DFT results

F-43m AlP with [Te_P] = 1.5×10²¹ cm⁻³ (6.25% of P sites), periodically repeated neutral dopants, lattice constants fixed at the undoped r2SCAN values, no SOC; LAK on r²SCAN geometries (remark: not checked against measurements); electron–dopant scattering potential (rms matrix element × cell volume) for states 1.15 Å⁻¹ apart and 0.00 eV from the band edge: 92 eV Å³